We ran PBEsol at r2SCAN's lattice on a S-for-O substitution (S_O) in monoclinic zirconium oxide [P21/c, No. 14] (q = +2, 3-coordinate O site, point group C1) and found that its S-O bond distance at the defect site is 1.712 Å.